Compound	Symmetry	Case	Method	Remark	Spin-up minus spin-down electron count in the atom's Voronoi cell [electrons]
wurtzite AlN	-	Si-on-Al substitution paired with a C-on-N substitution, charge +1, spin 1/2, about Cs symmetry, nucleus: Si with 3 N at 1.78 Å and 1 C at 1.82 Å, part of the defect, 1.82 Å from the atom with the most spin	r2SCAN on HSE06 geometries	-	0.002
o-HfO2	Pca21	N-on-O substitution paired with a F-on-O substitution, charge -1, spin 1/2, on the O site with 3 Hf at a mean 2.10 Å and the O site with 4 Hf at a mean 2.18 Å, about C1 symmetry, nucleus: Hf with 7 O at 2.06 to 2.25 Å, 3.15 Å from the atom with the most spin	PBEsol on HSE06 geometries	this charge is never the stable one; the electron may be partly the host's own	0.203
HfZrO4	Pc	Y-on-Hf substitution paired with an Al-on-Hf substitution, polar orthorhombic phase, Hf and Zr in alternate (001) planes, charge -1, spin 1/2, about C1 symmetry, nucleus: Hf with 7 O at 2.06 to 2.22 Å, 3.63 Å from the atom with the most spin	DD-PBE0 on HSE06 geometries	this charge is never the stable one	-0.001
4H-SiC	-	interstitial F atom paired with a Sc-on-Si substitution, 4H polytype, charge +1, spin 1/2, on the quasi-cubic site of Si, about Cs symmetry, nucleus: Si with 4 C at 1.86 to 1.89 Å, 4.47 Å from the atom with the most spin, mean of 2 alike	r2SCAN on HSE06 geometries	-	0.010